DFT results

YPtGe2 (space group Immm, No. 71) was studied in DFT-r2SCAN, where its unscreened plasma energy of the conduction electrons equals 3.47 eV, its lowest principal unscreened plasma frequency equals 2.47 eV, its ħω of the lowest plasmon equals 16.96 eV, its percentage of solar radiation absorbed by an opaque slab equals 49 %, its visible light transmittance of a 10 nm film equals 24 % and its spectral width of the indefinite-permittivity range equals 0.00 eV.
La2Pt3Al4Sn (space group P-4m2, No. 115) was studied in DFT-r2SCAN, where its atomic volume equals 20 Å³/atom.